Q: What does r²SCAN give for Y$_{2}$Ag$_{3}$ (space group No. 139)?
A: The volume-normalized absorption cross section of a small nanosphere in water (400–700 nm) is 22 μm²/μm³ and the volume-normalized absorption cross section of a small nanosphere in water (700–1350 nm) is 8.1 μm²/μm³.

Q: What does r²SCAN give for W$_{5}$Cr (space group No. 65)?
A: The elastic tensor component C$_{44}$ is 142 GPa, the elastic tensor component C$_{55}$ is 144 GPa and the elastic tensor component C$_{66}$ is 169 GPa.